Q: What does HSE06 with spin-orbit coupling give for SrCuTeF [P4/nmm]?
A: The excess of the least direct gap over the band gap by HSE06 with spin-orbit coupling is 0.00 eV and the narrowing of HSE06's band gap by spin-orbit coupling is 0.21 eV.